At the r²SCAN+rVV10 level, free-standing porous graphene (one hexagon of six atoms removed, all 6 edge atoms singly H-terminated) with one CO molecule on it (at the TS for diffusion through the layer) shows a O-C bond length in the molecule of 1.142 Å, a pore widening, taken as the average in-plane shift of the nearest atoms away from the guest of 0.08 Å, a maximum atomic displacement Δr_max within the membrane of 1.14 Å, a deformation energy E_def of the sheet of 0.59 eV and a total magnetic moment of 0.00 μB.
According to r²SCAN+rVV10, a single CO molecule on a free-standing h-BN monolayer with a pore formed by removing one six-membered ring and passivating each of the 6 edge atoms with one H (at the TS for diffusion through the layer) has a O-C bond length in the molecule of 1.142 Å, a pore widening, taken as the average in-plane shift of the nearest atoms away from the guest of 0.14 Å, a maximum atomic displacement Δr_max within the membrane of 1.46 Å, a deformation energy E_def of the sheet of 0.71 eV and a total magnetic moment of 0.00 μB.